- interstitial Ge in amorphous Ru46W28N26, optimized from starting points in the largest free-volume pockets, avg. over sites: RPBE on r2SCAN geometries (remark: the same calculation in r2SCAN missed its lab check; a learned potential made the glass; other atoms move most in some hops; single hops understate the barrier to diffusion) barrier of the easiest single hop 1.21 eV